[optB88-vdW//rev-vdW-DF2] the reaction HCOOH* + O* → HCOO* + OH* on Ru(10-15) (remark: not checked against measurements): surface reaction energy ΔE, each adsorbate in its own cell = -0.93 eV
[rev-vdW-DF2] dissociation of adsorbed NH3 into adsorbed NH2 and H on F-precovered Mo(110) (7.1 F atoms per nm²), A = 1.12 nm² (remark: not checked against measurements): surface reaction energy ΔE, each adsorbate in its own cell = -0.36 eV